First-principles data

[binary-encounter-Bethe (BEB) theory on G0W0 levels//ωB97X-D3(BJ)] gaseous SiF2(NMe2), name: (dimethylamido)difluorosilicon (remark: not checked against measurements): electron collisional ionisation rate coefficient in a Maxwellian plasma with kT_e = 2 eV = 2.8e-16 m³/s, electron collisional ionisation rate coefficient in a Maxwellian plasma with kT_e = 3 eV = 2.1e-15 m³/s, electron collisional ionisation rate coefficient in a Maxwellian plasma with kT_e = 5 eV = 1.4e-14 m³/s, electron collisional ionisation rate coefficient in a Maxwellian plasma with kT_e = 10 eV = 7.7e-14 m³/s
[RPBE on rescaled r²SCAN geometries] Ru (elemental ruthenium) (P6_3/mmc, no. 194), S trapped at a vacancy, sulfur uptake from H2S with H2 evolution, at a site bordered by 9 Ru, counting the cost of creating the vacancy (remark: not checked against measurements): dissolution energy neglecting zero-point vibrations = 2.20 eV, energy of solution corrected for zero-point vibrations using r2SCAN frequencies = 2.10 eV
[DD-RSH-CAM] ordered Hf0.5Zr0.5O2 (Cmmm, no. 65), Rh_Hf defect: distance between Rh and its nearest neighbor O in the 0 charge state = 1.98 Å, off-center distance of the Rh dopant, charge state 0 = 0.00 Å, distance between Rh and its nearest neighbor O in the -1 charge state = 2.07 Å, off-center distance of the Rh dopant, charge state -1 = 0.00 Å, distance between Rh and its nearest neighbor O in the -2 charge state = 2.12 Å, off-center distance of the Rh dopant, charge state -2 = 0.00 Å
[TASK] substitutional tin (Sn_Ga) with additional fluorine near the a-Al2O3/a-InGaZnO4 heterointerface, 0.6 Å into the a-InGaZnO4 from interface 1 (remark: one site in one model; one charge is only metastable; the passivant doesn't stay bonded at the defect; includes a wider rearrangement of the stack; involves a charge at which the stack's own anions bond to each other; its depth differs with its charge; the same calculation in HSE06 missed its lab check): (+2/0) charge transition level above the a-InGaZnO4 VBM = -1.12 eV
[HSE06 on r²SCAN+rVV10 geometries] free-standing (011) slab of polar orthorhombic (Pca21) ZrO2 with 8 cation layers, polar c axis, 1 O replaced by N on the positive surface and as many H⁺ adsorbed on the negative surface per 38 Å² cell (remark: not checked against measurements; the bare film is only metastable): ΔE_rxn per surface charge pair for bare slab + NH3 → modified slab + H2O = 0.518 eV
[r2SCAN] Hf0.25Zr0.75O2:Ga (Pca2₁, 12.5% cation-site substitution, 3.12% of O sites vacant for charge balance), at zero stress, single quasirandom Zr21Hf7Ga4O62 supercell without domain walls, tensor axes: 1 long axis, 3 along P (P = 0 in fluorite) (remark: not checked against measurements; the polar phase is strongly distorted): film piezoelectric modulus d33,f under substrate clamping, along c = -3.70 pm/V
[r2SCAN] RhSi (rhodium monosilicide) (P2_13, no. 198), B20 structure, uniaxial tension along [110]: lateral strain ε_lat normal to the plane containing the load axis and [001] at 11.1% longitudinal tensile strain = -2.7 %, lateral strain ε_lat normal to the plane containing the load axis and [001] at 11.5% longitudinal tensile strain = -2.2 %, lateral strain ε_lat normal to the plane containing the load axis and [001] at 12.5% longitudinal tensile strain = -3.2 %, lateral strain ε_lat normal to the plane containing the load axis and [001] at 12.8% longitudinal tensile strain = -3.6 %, lateral strain ε_lat normal to the plane containing the load axis and [001] at 13.1% longitudinal tensile strain = -3.8 %, lateral strain ε_lat normal to the plane containing the load axis and [001] at 13.8% longitudinal tensile strain = -4.5 %
[r²SCAN+rVV10] H-passivated Si(110), reaction GeH3SiH3(g) + H* → GeH3* + SiH4(g) (exchange with a surface group; the molecule's Ge atom gives one of its own H atoms to the leaving group, and takes the surface's) at a surface Si atom, 1.25 nm² supercell (remark: the saddle covers only part of the step): ΔZPE (adsorbed reactants → transition state) = -0.04 eV, change in zero-point energy from the separated reactants to the transition state = -0.03 eV
[ωB97M-V/SMD//B3LYP-D4 with 12 explicit outer waters] formation of neutral [Sr(NO3)(OH)(H2O)6] plus H2O and H⁺ from the [Sr(NO3)(H2O)8]⁺ cation in water, ligand, in any protonation state: nitrate (remark: this method missed its lab check; the method's mean absolute error on like measurements is 1.6 log units): ionisation constant pKa at 25 °C = 13.5, ΔrG⦵(25 °C) = 77.1 kJ mol⁻¹
[LC-ωPBE-D3(BJ)/SMD//B3LYP-D4] aqueous cleavage of the Si-B bond of SiH2(OH)-BH3⁻ (a cluster model of boron-doped silicon) by water (helped by NH3), 3 additional explicit water molecules, 1 M etchant, direct pathway without adduct formation (remark: this method missed its lab check): Gibbs free energy of activation ΔG‡ at 25 °C for the greatest climb from the reactants or any previously reached minimum = 141.8 kJ mol⁻¹, log10 of the Eyring rate constant per bond (s⁻¹) at 25 °C and 1 M etchant = -12.0
[r2SCAN] non-crystalline In–Ga–Zn oxide with [In]:[Ga]:[Zn] = 3:2:1, O atom (bonded to 1 In, 1 Ga and 1 Zn; 2.92 Å from the defect) at interstitial H (charge +1; as a hydroxyl; nearest metals In at 2.6 Å, In at 2.7 Å, In at 2.7 Å, Ga at 2.8 Å and In at 3.0 Å) (remark: such values missed their lab check; a learned potential made the glass): nuclear quadrupole coupling constant C_Q of ¹⁷O = -3.41 MHz, electric field gradient asymmetry parameter = 0.80
[DD-RSH-CAM] α-germanium(II) selenide, Si_Se defect (remark: a further charge may be stable): maximum stable charge state = 2 e
[ωB97X-D3(BJ)] protolytic ligand exchange Mo(N(CH3)2)4 + HI → Mo(N(CH3)2)3I + HN(CH3)2 in the gas phase: R_Mo–N (reacting bond in reactant 1) = 1.93 Å, Mayer bond order (MBO) of the reactive Mo–N bond in the first reactant = 0.96, Hirshfeld charge of Mo in the first reactant = 0.64 e, H–I bond length (reacting bond, second reactant) = 1.61 Å, MBO of the reacting H–I bond in reactant 2 = 0.99
[RPBE on r²SCAN geometries] interstitial Y in amorphous Hf41Si11N48, starting positions at the largest voids, after relaxation, mean over sites (remark: not checked against measurements; a learned potential made the glass): solution energy relative to bulk Y = 0.05 eV
[r2SCAN] non-defective Al-O bond near the Al2SiO5-on-GaN(0001) interface, 1.4 Å into the amorphous Al2SiO5 from interface 1, the Ga face, (0001), of GaN against Al2SiO5, total charge 0, reaction: among the atoms of Al-O + HF, a step that breaks O-H, O-Al, O-Al, Al-F, Al-O and Al-F and forms O-H, Al-O, Al-F and Al-O (remark: one path at one site in one model; a more direct path may be much lower; an end point may not be fully relaxed; more than one step, with one saddle converged; the path dips below its end; only H's modes are counted; not checked against measurements): zero-point energy correction to the forward activation energy, with hydrogen = -0.151 eV, ΔZPE of the forward barrier for D = -0.107 eV, ΔZPE‡_rev (H) = -0.128 eV, ZPVE correction to the reverse reaction barrier with D = -0.091 eV, zero-point energy correction to the reaction energy, with hydrogen = -0.023 eV, ZPE correction to the reaction energy (D) = -0.016 eV
[RPBE//rev-vdW-DF2] reaction AlH3(N(CH3)3)* → AlH3* + N(CH3)3* on Al-terminated Al3Ti(110) precovered with 15.0 F per nm², surface cell area 1.4 nm² (remark: the surface itself rearranges; the layer rearranges into a lower form than its reference; an adsorbed state may be short-lived; it may split as it lands; counts from the reactant's rearranged layer; may include a further rebuilding of the surface): reaction barrier measured from the adsorbed reactant = 1.58 eV
[LAK on r²SCAN geometries] non-crystalline In–Ga–Zn oxide with [In]:[Ga]:[Zn] = 4:1:1, O atom (bonded to 3 In; 2.86 Å from the defect) at an O vacancy holding one H (charge +1; as H on metal; the missing O was bonded to 3 In; nearest metals In at 2.1 Å, In at 2.2 Å, In at 2.2 Å, In at 3.0 Å and In at 3.5 Å) (remark: such values missed their lab check; a learned potential made the glass; the sign means little, as η is near 1): nuclear quadrupole coupling constant C_Q of ¹⁷O = 3.37 MHz
[PBEsol on HSE06 geometries] GaN (gallium mononitride), Mo_i defect, charge +2, spin 1, about Cs symmetry, nucleus: Ga with 3 N at 1.81 to 2.07 Å, 1 Mo at 2.31 Å and 1 Ga at 2.73 Å, 2.31 Å from the atom with the most spin: ⁶⁹Ga quadrupolar coupling constant CQ = -81.9 MHz, net spin within the atom's Voronoi cell = 0.003 electrons
[rev-vdW-DF2] β-Si3N4(10-10) with 4.5 NH2 and 4.5 NH per nm², band of the symmetric N-C stretch of CH3 bonded to N (3 modes per cell) at the reacting site after the step N-H* + Hf(NMe2)4 → N-Hf(NMe2)3* + HNMe2, 1.3 nm² cell (remark: such values missed their lab check in r2SCAN+rVV10; the product may have lower forms): harmonic freq. (intensity-weighted avg.) = 948 cm⁻¹
[r²SCAN molecular dynamics] initially bare TiN(100), after 11.2 exchanges per nm² of N for 2 O, one impact of a neutral 25 eV Ar atom, incident along the normal, aimed at a point 0.1 Å from the highest Ti atom, on a line that passes 0.10 Å from Ti at the top and 1.69 Å from O 0.4 Å above the top, slab at 0 K, depths below the host's highest atom, negative above it (remark: one trajectory, not a mean): projectile KE after 46.7 fs = 2.43 eV, projectile KE after 63.4 fs = 2.82 eV, projectile KE after 81.5 fs = 2.86 eV, projectile KE after 98.3 fs = 2.84 eV
[r2SCAN] non-crystalline In–Ga–Zn oxide with [In]:[Ga]:[Zn] = 1:4:1, O atom (bonded to 2 In and 1 Ga; 3.67 Å from the defect) at interstitial H (charge +1; as a hydroxyl; nearest metals Zn at 2.4 Å, In at 2.7 Å, In at 2.8 Å, Zn at 2.9 Å and Ga at 3.2 Å) (remark: not checked against measurements; a learned potential made the glass; without the cell's charged background, about 0.2 eV higher per unit of positive charge; with the core hole its sign may differ): ΔEB(O 1s, initial state) with respect to the pristine-film O average = -0.48 eV, O 1s binding energy shift without final-state effects, relative to the same atom in the absence of the defect = 0.11 eV
[r²SCAN+rVV10] non-crystalline SiOCN with 11 atom % H (represented by Si40O40N18C10H14), reaction Si-N + H2S → Si-SH + H-N of one molecule with one Si-N bond, one representative 1.74 Å bond, attacked Si coordinated by 2 O and 2 N, leaving N by 3 Si at 107° and 124° to that bond (remark: this method missed its lab check on reaction energies; the glass is a bond-switching model): E(product) − E(empty glass) − E(free molecule) = 1.79 eV
[r²SCAN with semicore states] amorphous InGaO_x (In/Ga = 1/1), In atom (bonded to 5 O at 2.07 to 2.19 Å), pristine, quenched model 7 (remark: such values missed their lab check, which had only other elements; a learned potential made the glass): ¹¹⁵In NQCC (C_Q) = 141 MHz
[PBEsol ΔSCF on r²SCAN geometries] sandwich of non-crystalline Al2O3 between molybdenum (110) slabs enriched in oxygen by 6.2 atoms per nm², added Cl atom (bonded to 2 Al at 2.22 to 2.49 Å and 1 Mo at 2.48 Å; 2.2 Å into the amorphous Al2O3 from the electrode's outer plane) at interstitial Cl (2.2 Å into the amorphous Al2O3 from the electrode's outer plane) in a stack (remark: atoms' shifts narrowly missed their lab check; one small model of the interface; the stack has a lower, rebuilt form; includes a wider rearrangement of the stack; the oxide's binding energies are probably too high): Cl 2p3/2 XPS peak position in binding energy (EF = 0, calibrated to one measured peak) = 199.86 eV